compound; symmetry; case; expt.; method; formation energy [eV/atom]
Pt2SnBi3; Pm; -; -; r²SCAN+rVV10; -0.32
Rh3La2B2; Cmcm; ISPIN = 1; -; DFT-r2SCAN; -0.65
KBeAs; P63/mmc; -; -; DFT-PBE; -0.40
MnBiO3; Pnma; -; -; r²SCAN+U; -1.68
BaCsCl3; Imma; -; -; r²SCAN+rVV10; -2.67
Mn2CaCl6; C2/m; -; -; r²SCAN+rVV10; -2.03
CdTe; P-3m1; -; CdTe (ZnS type, F-43m): formation enthalpy -102.5 kJ/mol, or -0.5312 eV/atom (298 K); r²SCAN+rVV10; -0.43
Ca2PBr; R-3m; -; -; r²SCAN+rVV10; -1.81
CsPd3TlPb4; P3m1; -; -; DFT-r2SCAN; -0.24
Y2Pd6B; Fm-3m; -; -; DFT-r2SCAN; -0.84
GaCd3SbTe3; R3m; -; -; r²SCAN+D3; -0.42
Mn2MoN3; Cmcm; -; -; DFT-PBE; -0.33